DFT results

Formula, Symmetry, Case, Functional, Density of states within about 0.2 eV of the Fermi level [states/eV per atom]
Hf4Pd, Fmmm, on the lattice of Ta4Pd, r²SCAN, 1.132